Computed values

## Hf on W's site in amorphous W64B20N16, mean over sites
RPBE on r2SCAN geometries results
remark: not checked against measurements; a learned potential made the glass; some hops end in hardly any well; only 2 sites gave a value; sites were chosen for an easy hop of the host's atom
jump barrier into an adjacent tungsten vacancy: 0.61 eV